PBEsol predicts that a neutral Si vacancy (site 1 of 3) in TiRu6Si5 (C2/m) (36-atom cell, from the pure elements) (remark: doubtful) has a formation energy E_f of 1.89 eV.
PBEsol gives the neutral Mg vacancy in ordered Mg0.25Hg0.75Te (Pmn21, orthorhombic) (32-atom cell, chemical potentials of the pure elements) a formation energy E_f of 2.85 eV.